crystal & symmetry & case & theory & remark & result \\
\hline
MgZnHgTe$_3$ & Imm2 & under biaxial strain of -2% in the (001) plane & PBEsol & - & volume 31 A^3/atom \\
GaSc$_3$O$_6$ & R3 & - & PBEsol & doubtful & orientationally averaged effective hole mass (harmonic average) 1.552 m_0 \\
Li2TaSbO6 & R3 & - & PW91 & doubtful: it includes the strain energy of another functional's geometry & heat of formation -2.2 eV/atom \\
LaVGe3 & P63/mmc & - & MACE-MPA-0 (machine-learned potential) & - & heat of formation -0.6 eV/atom \\